Task: estimate the HISS result for oxygen vacancy in amorphous In–Ga–O (In:Ga = 1:1) (electron chemical potential at the CBM, ½O2 as the reservoir) (remark: a learned potential made the glass; not checked against measurements).
Answer: standard deviation over sites of the formation energy (charge +2) 0.78 eV

Q: What does DFT (PBEsol) give for the band of the bend of OH bonded to Si (mixed with the Si-O stretch of OH bonded to Si; motion of the slab's own bonds; the lower in wavenumber of 2 such; one mode per cell) at the reacting site before the step O-SiMe3* + [AlMe2(OiPr)]2 → O-Al2Me3(OiPr)2* + SiMe4 (earlier: SiMe3(NMe2) binds at O-H and loses NMe2 as HNMe2) on α-cristobalite SiO2(101) with 4.9 single silanols per nm² (1.6 nm² cell) (remark: such values missed their lab check in r2SCAN+rVV10)?
A: The harmonic wavenumber is 874 cm-1.

Task: estimate the DFT (PBEsol) result for the band of the Hf-Cl stretch of Cl bonded to Hf (mixed with the antisymmetric Hf-O stretch of OH bonded to two Hf; the higher in wavenumber of 2 such; one mode per cell) at the reacting site after the step O-HfCl3* + H2O → O-HfCl2(OH)* + HCl (earlier: HfCl4 binds at O-H and loses Cl as HCl) on OH-terminated amorphous HfO2 (6.7 OH nm⁻²) (cell area 1.2 nm²) (remark: one small patch, and a learned potential made the glass; the product may have lower forms).
Answer: mean length of the stretching bonds 2.359 Å

Q: What does DD-PBE0 on HSE06 geometries give for a pair made of Hf incorporated on the Al sublattice and a vacancy on the Al sublattice in aluminum nitride AlN (+1 charge state, S = 3/2, symmetry close to Cs) (remark: the ground state is unsure)?
A: The net spin on all the Al atoms is 0.03 electrons, the net spin on all the Hf atoms is -0.01 electrons and the net spin on all the N atoms is 2.98 electrons.

Task: estimate the DD-r2SCAN result for a pair made of N incorporated on the O sublattice and H at an interstitial site in bixbyite In2O3 (total spin moment of 1 μB in the +1 charge state and 0 μB in the 0 charge state, with a metastable structure in the 0 charge state) (remark: one charge is never the lowest (negative U)).
Answer: mass-weighted displacement ΔQ between the charge states (+1/0) 2.86 amu^½ Å and largest displacement of an atom between the charge states (+1/0) 0.25 Å

Task: estimate the RPBE ΔSCF on r2SCAN+rVV10 geometries result for an F atom (bonded to Ta; F-Ta 1.85 Å; one of 2 alike) of intact adsorbed TaF5 on Ir(111), with a quarter layer of O in fcc hollows (2×2) (coverage 0.98 per nm²) (remark: its lab check passed, but had no case like this; a bond of the surface opens).
Answer: core-level F 1s binding energy (from the Fermi level, calibrated to one measured line) 684.31 eV

Q: What does HSE06 hybrid DFT give for B incorporated on the Sb sublattice in Al8SbAs7 (F-43m, no. 216) (ordered compound, μ_i set to the pure elements) (remark: not checked against measurements)?
A: The formation energy with Fermi level in mid gap is 2.29 eV, the most stable charge with Fermi level in mid gap is -2 e, the formation energy with Fermi level at valence band top (charge 0) is 3.21 eV, the formation energy with Fermi level at valence band top (charge -1) is 3.34 eV and the formation energy with Fermi level at valence band top (charge -2) is 3.95 eV.

Task: estimate the B3LYP-D4/C-PCM result for TS-1 of Si-Si bond breaking by HF in the silicon model cluster SiF3-SiH2F in aqueous solution (3 further explicit waters, etchant at 1 mol/L, associative path; at this point: Si-F forms, Si-O forms and H transfer).
Answer: Si-Si distance (bond to the leaving group) 2.331 Å and magnitude of the imaginary frequency 166 cm-1

Q: What does optB88-vdW on rev-vdW-DF2 geometries give for an ordered monolayer of the sulfonic acid C12H26O3S (R-SO3H → RSO3* + H*, R = dodecyl, H* on a surface anion) on pristine (10-10) face of GaN (remark: not checked against measurements; a small difference, which magnifies errors)?
A: The reaction energy per added molecule (on going from 2.43 to 3.04 per nm², negative if favourable) is -5.6 eV and the reaction energy per added molecule (on going from 3.04 to 4.06 per nm², negative if favourable) is -4.0 eV.

Q: What does r2SCAN meta-GGA give for BP (F-43m) at 6.25% Se occupancy of the P site (2.7×10²¹ Se atoms per cm³) (neutral dopants in a periodic supercell, undoped r2SCAN lattice parameters, without SOC) (remark: not checked against measurements)?
A: The shift of the valence band edge on doping (aligned at the host's cores) is -0.141 eV, the spectral weight kept by the valence band edge is 99 %, the share of the valence band edge on Se is 2.9 %, the shift of the conduction band edge on doping (aligned at the host's cores) is -0.157 eV, the spectral weight kept by the conduction band edge is 96 % and the share of the conduction band edge on Se is 6.2 %.

Q: What does r2SCAN+rVV10//rev-vdW-DF2 give for the dissociation of adsorbed HCOOH into adsorbed CHOH and O on CH2CHCH2-precovered Ru(0001) (2.9 CH2CHCH2 per nm²) (surface cell area 1.02 nm²) (remark: the same calculation in rev-vdW-DF2 missed its lab check on clean surfaces' barriers; an adsorbed state may be short-lived)?
A: The reverse activation barrier from the separately adsorbed products is 1.17 eV.

Q: What does r2SCAN+rVV10 give for the ligand transfer Cl* + Zn(C2H5)2 → C2H5* + ZnCl(C2H5), which hands C2H5 to a top Cu atom (originally bonded to 3 Cl) on CuCl(110) facet (1.60 nm² surface cell) (remark: not checked against measurements; the whole slab distorted, so it may not be the real surface)?
A: The adsorption energy before reaction (negative if bound) is -0.88 eV, the reaction energy (from the separated reactants to the adsorbed products, before desorption) is -0.41 eV and the reaction energy (from the separated reactants to the separated products, in the surface's lowest form found) is -0.08 eV.

Task: estimate the HSE06 on r2SCAN geometries result for Ga on In's site at the In core of the 90° Shockley partial in InP (F-43m) (Burgers vector 1/6⟨112⟩, line along ⟨110⟩, glide plane (111), core structure: glide set, with the double-period reconstruction, one defect per 16.7 Å of line) (remark: the same calculation in r2SCAN missed its lab check in Si).
Answer: binding energy to the dislocation (positive if they attract, charge 0) 0.17 eV

Q: What does a mean-field microkinetic model on r2SCAN+rVV10//rev-vdW-DF2 (worse than guessing on published processes) give for thermal ALD of CuAl2 on Al/Cu-terminated θ-CuAl2(101) from Cu(P(CH3)3)(acac), then AlH3(N(CH3)3) (doses: 10 Pa for 2 s then 100 Pa for 10 s, with 5 s purges, acac: acetylacetonate) (remark: this model missed its lab check; growth from the precursor alone may be false; the precursor already loosens a ligand as it lands; the model has no sink for the precursor's carbon, so any that stays limits growth; saturation is unsure, as dense layers rebuild the surface; the cycles deposit an excess of the co-reactant's metal, off the film's composition, with solid Al2O3 favoured; the co-reactant alone keeps depositing its own metal; not yet steady)?
A: The net Al growth per cycle (400 °C) is 1e+07 atoms/nm² and the net Cu growth per cycle (400 °C) is 1.9 atoms/nm².

Q: What does PBEsol on rescaled r2SCAN geometries give for O bound to the Mo vacancy in molybdenum silicide MoSi2 (I4/mmm, no. 139) (remark: not checked against measurements)?
A: The log10 of the vacancies per host atom needed to trap half of the O (100 °C) is -43.1, the log10 of the vacancies per host atom needed to trap half of the O (400 °C) is -24.4 and the log10 of the vacancies per host atom needed to trap half of the O (800 °C) is -15.7.

Q: What does r2SCAN meta-GGA give for an O atom (bonded to 1 Ga and 3 Zn; 3.15 Å from the defect) (the higher in coupling of 2 such) at an O vacancy (charge 0; the missing O was bonded to 1 Ga and 3 Zn; nearest metals Zn at 1.4 Å, Zn at 1.8 Å, Zn at 1.8 Å, Ga at 3.2 Å and Zn at 3.2 Å) in amorphous oxide of Ga and Zn in the atomic ratio 1:2 (remark: such values missed their lab check; a learned potential made the glass; includes a lasting rearrangement of the glass)?
A: The quadrupole coupling C_Q of ¹⁷O is -2.47 MHz and the field-gradient asymmetry η is 0.39.